Simulation summary

r²SCAN run on zinc-blende GaP (F-43m), N-Te pair (NP–TeP), charge +1, Cs symmetry, local vibrational mode: the 2nd highest of 3 finished: ν_harm = 474 cm^-1, harmonic vibrational frequency (64-site supercell, single k-point) = 489 cm^-1, harmonic vibrational frequency with the defect's ¹⁴N replaced by ¹⁵N = 460 cm^-1
PBEsol (partly with r2SCAN force constants) + T-matrix run on wurtzite AlN (P6_3mc), Sb-for-Al substitution (SbAl), charge state +2 (remark: not checked against measurements; the defect's scattering is probably a little low; a charged defect's resonance can depend on the cell's size) finished: f_res,min from the phonon scattering phase shifts, sharp or broad resonance = 4.1 THz